{"compound": "clean Ni(111) surface", "system": "Mo atom (in ClMoO2; bonded to 2 O and Cl, and to Ni of the surface) of reacted MoO2Cl2 (split into ClMoO2 (on Ni) and Cl (on Ni)), adsorbed at an areal density of 1.20/nm²", "method": "r²SCAN ΔSCF on r²SCAN+rVV10 geometries", "remark": "not checked against measurements; other products may be lower; less sure for a transition metal in a compound", "EB(Mo 3d5/2) + Φ(adsorbate-free surface) − EB(Mo 3d5/2, Mo bonded to 2 O and 2 Cl in MoO2Cl2 gas) [eV]": -5.26, "Mo 3d5/2 initial-state CLS (vs. Mo bonded to 2 O and 2 Cl in gas-phase MoO2Cl2, adsorbate-free surface work function added) [eV]": -1.25, "final-state (screening) part of the Mo 3d5/2 shift (relative to Mo bonded to 2 O and 2 Cl in gaseous MoO2Cl2, after adding the adsorbate-free surface's work function) [eV]": -4.01}